First-principles data

| Compound | Space group | Case | Method | Volume [Å³/atom] |
|---|---|---|---|---|
| F6Re | R-3, No. 148 | 4 GPa | rVV10 | 12.0 |